Calculated properties

We ran DFT-r2SCAN on an O atom (neighbours Ga at 1.84 Å (which has 4 O), Ga at 1.84 Å (3 O), Ga at 1.95 Å (6 O); 2.94 Å from the defect) at an O vacancy with one H 3.7 Å away (charge 0; as H on metal; the missing O was bonded to 3 Ga; the metals nearest to the vacant site are Ga at 1.5 Å, Zn at 2.1 Å, Ga at 2.6 Å, Ga at 3.1 Å and In at 4.0 Å) in amorphous In-Ga-Zn oxide (In:Ga:Zn = 1:4:1) (remark: not checked against measurements; a learned potential made the glass; this form is never the stable one in HSE06) and found that its isotropic ¹⁷O hyperfine coupling is -47.0 MHz, its principal ¹⁷O hyperfine value (smallest in size) is -32.1 MHz, its principal ¹⁷O hyperfine value (middle in size) is -32.5 MHz and its principal ¹⁷O hyperfine value (largest in size) is -76.5 MHz.

When the reaction Mg* + 2 F* + 2 SiI4(g) → Mg vacancy + MgI2(g) + 2 SiFI3(g) at a top Mg atom (originally bonded to 5 F) on (110) surface of MgF2 (1.58 nm² cell) is calculated with RPBE//r2SCAN+rVV10 (remark: r2SCAN+rVV10 missed its lab check on which materials etch), the overall reaction energy per atom removed is 2.93 eV.

We ran RPBE//rev-vdW-DF2 on CH2CH2OH adsorbed on Mo(110) precovered with 1.1 PhMe per nm² (1.75 nm² cell) (remark: the same calculation in rev-vdW-DF2 missed its lab check on clean surfaces; the clean surface was searched harder than the layer; the clean surface's cell may differ in width) and found that its change in adsorption energy from the clean surface (positive if weaker) is 0.07 eV.

We ran HSE06 (partly with r2SCAN force constants) + T-matrix and Boltzmann transport on Zr on In's site in wurtzite InN in P63mc (charge +1, no free-carrier scattering, 1e20 defects/cm³) (remark: the same calculation in r2SCAN missed its lab check on dopants that give free carriers; the defect's scattering is probably a little low) and found that its mean phonon-defect scattering rate from the force-constant change alone (0.5 THz) is 0.0043 ns⁻¹, its mean phonon-defect scattering rate from the force-constant change alone (1 THz) is 0.065 ns⁻¹, its mean phonon-defect scattering rate from the force-constant change alone (1.5 THz) is 0.31 ns⁻¹, its mean phonon-defect scattering rate from the force-constant change alone (2 THz) is 0.91 ns⁻¹, its mean phonon-defect scattering rate from the force-constant change alone (3 THz) is 6.0 ns⁻¹ and its mean phonon-defect scattering rate from the force-constant change alone (4 THz) is 17 ns⁻¹.

We ran PBEsol on r2SCAN geometries on Va_N-mediated Mn_N diffusion in tetragonal TiTaN2 in I4_1/amd (an ordered alloy) (remark: not checked against measurements) and found that its solute-vacancy binding energy (positive if they attract) is 0.55 eV.

When F on O's site next to N on O's site in HfZrO4 in Pc (polar orthorhombic phase, Hf and Zr in alternate (001) planes, charge +1, spin 1/2, on the O site with 1 Hf and 2 Zr at a mean 2.11 Å and the O site with 2 Hf and 1 Zr at a mean 2.11 Å, about C1 symmetry, nucleus: Hf with 1 N at 2.11 Å and 6 O at 2.12 to 2.23 Å, 2.11 Å from the atom with the most spin) is calculated with r2SCAN on HSE06 geometries (remark: this charge is never the stable one; the isotropic part lacks core polarization), the isotropic ¹⁷⁷Hf hyperfine coupling a is -28.6 MHz and the axial ¹⁷⁷Hf hyperfine coupling b (A∥ = a + 2b) is 0.62 MHz.

We ran ωB97M-V//ωB97X-D3(BJ) on gaseous NiCl2(tmeda) (name: dichloro(tetramethylethylenediamine)nickel) (remark: not checked against measurements) and found that its vertical ionization energy is 8.83 eV, its vertical electron affinity is 0.51 eV, its adiabatic electron affinity (the anion is rearranged) is 1.02 eV and its anion vertical detachment energy (the anion is rearranged) is 2.18 eV.

When a Ga atom (bonded to 4 O; 2.27 Å from the defect) at interstitial H (charge -1; as a hydroxyl; nearest metals Ga at 2.3 Å, Zn at 2.4 Å, Zn at 2.5 Å, Zn at 2.6 Å and In at 2.6 Å) in a-InGaZnO4 model prepared by cooling at 3 K/ps is calculated with HSE06 on r2SCAN geometries (remark: such values missed their lab check; a learned potential made the glass; it may ionize in a larger cell; metals trap two of the electrons, and in HSE06 such forms are almost never as stable as charge +1), the quadrupole coupling C_Q of ⁷¹Ga is 15.9 MHz.

When an O atom (bonded to 3 Hf at 2.02 to 2.20 Å; 2.4 Å from the defect's centre; 3.2 Å into the monoclinic HfO2(001) from the electrode's outer plane) at an O vacancy (0.9 Å outside the electrode's outer plane) in a stack of monoclinic HfO2(001) between TiN(111) electrodes is calculated with r2SCAN ΔSCF (remark: atoms' shifts narrowly missed their lab check; one small model of the interface; the oxide's binding energies are probably too high), the core-level O 1s binding energy (from the Fermi level, calibrated to one measured line) is 531.19 eV.

We ran RPBE on rescaled rev-vdW-DF2 geometries on outward diffusion of B at the Mo/Si-terminated tetragonal MoSi2(110) surface (1.9 B atoms/nm², from its most stable site up to 2.15 Å deep to that on the surface) (remark: not checked against measurements; metastable, as a structure with a displaced host atom lies lower; the highest saddle may be that of a move along the surface; the saddle leads to a state with a displaced host atom) and found that its overall barrier (without zero-point energy) is 0.15 eV.

We ran DLPNO-CCSD(T)/CBS//B3LYP-D4 plus ωB97M-V/SMD solvation on OH⁻-induced splitting of SiF3-NHBH2 (SiBN model cluster) at its Si–N bond under aqueous conditions (3 further explicit waters, etchant at 1 mol/L, associative path) (remark: this method missed its lab check) and found that its Gibbs energy of the reactant complex relative to the separated reactants (25 °C) is 25.4 kJ/mol, its Gibbs energy of the first transition state relative to the separated reactants (Si-O forms and H transfer, 25 °C) is 38.6 kJ/mol, its Gibbs energy of the intermediate relative to the separated reactants (adduct, 25 °C) is -71.5 kJ/mol, its Gibbs energy of the second transition state relative to the separated reactants (Si-N breaks and 2 H transfers, 25 °C) is 28.9 kJ/mol and its Gibbs energy of the product complex relative to the separated reactants (25 °C) is -117.7 kJ/mol.

When the reaction Cd* + F* + SiBr4(g) → CdBr* + SiFBr3(g) at a top Cd atom (originally bonded to 7 F) on (111) surface of CdF2 (1.50 nm² cell) is calculated with ωB97M-V//r2SCAN+rVV10 (remark: not checked against measurements), the reaction energy of the ligand's uptake is -1.55 eV.

When the gas-phase oxidative addition RhCl3 + HBr → RhHBrCl3 is calculated with ωB97X-D3(BJ), the Br-H distance (reacting bond in the second reactant) is 1.42 Å, the Br-H Mayer bond order (reacting bond in the second reactant) is 0.99 and the Hirshfeld charge on the Br in the second reactant is -0.10 e.

We ran harmonic transition-state theory on RPBE//rev-vdW-DF2 on the reaction Al(N(CH3)2)I* → AlI* + N(CH3)2* on Al/Cu-terminated θ-CuAl2(101) and found that its log10 of the forward rate constant in s⁻¹ (200 °C) is 8.1, its log10 of the forward rate constant in s⁻¹ (300 °C) is 9.0, its log10 of the forward rate constant in s⁻¹ (400 °C) is 9.6 and its log10 of the backward rate constant in s⁻¹ (300 °C, per site at unit coverages) is 8.9.

We ran PBEsol ΔSCF on HSE06 geometries on an O atom (bonded to 1 H at 0.98 Å and 2 In at 2.11 to 2.20 Å; bonded to the added H; 4.1 Å into the amorphous InGaZnO4 from the interface) at C on O's site with added H (charge +7; 2.8 Å into the amorphous InGaZnO4 from the interface) in a stack of amorphous Al2O3 film on amorphous InGaZnO4 (remark: atoms' shifts narrowly missed their lab check; one small model of the interface; includes a wider rearrangement of the stack; an unsure alignment; atoms move off their sites) and found that its core-level O 1s binding-energy shift (relative to the mean line inside the amorphous InGaZnO4 without the defect) is 1.80 eV, its initial-state part of the O 1s shift (relative to the mean line inside the amorphous InGaZnO4 without the defect) is 1.17 eV and its final-state (screening) part of the O 1s shift (relative to the mean line inside the amorphous InGaZnO4 without the defect) is 0.63 eV.

We ran DFT-HSE06 on Sr on Hf's site next to interstitial Li in monoclinic HfO2 in P21/c (net spin 0 μB at charge +1 and 1 μB at charge 0) (remark: one charge is never the lowest (negative U); such values missed their lab check) and found that its relaxation energy (charge 0, from the geometry of charge +1) is 4.26 eV.